Simulation summary

1. bcc W Σ5 (310)[001] symmetrical tilt grain boundary containing Cu, substituting for W, 1.26 solute atoms per nm²: DFT-r2SCAN shortest Cu-W distance 2.55 Å, Bader charge of the Cu solute -0.40 e, expansion normal to the boundary, relative to the clean one -0.04 Å